Task: estimate the MACE-MPA-0 (machine-learned potential) result for GeSiO4 (No. 5) (ε_biax = +3% in the (010) plane).
Answer: energy relative to the unstrained cell 8.337 meV/atom and mean in-plane stress, positive in tension 2.719 GPa

Task: estimate the PET-MAD-S 1.6 (machine-learned potential) result for ZrHfGe2Si2 (C2) (-2.25% uniaxial strain along [001]).
Answer: energy relative to the unstrained cell 6.174 meV/atom and uniaxial stress, positive in tension -5.245 GPa

Task: estimate the PET-OMAD-S (machine-learned potential) result for C15 CaAl2 (No. 227) ((001)-plane biaxial strain: +3%, cell clamped out of plane).
Answer: energy relative to the unstrained cell 14.70 meV/atom and mean in-plane stress, positive in tension 3.478 GPa

Q: What does GFN1-xTB (tight binding) give for HfTi6N7 (No. 12) (-2.4% strain along the [001] axis, no transverse cell relaxation)?
A: The energy relative to the unstrained cell is 5.634 meV/atom and the uniaxial stress, positive in tension is -9.276 GPa.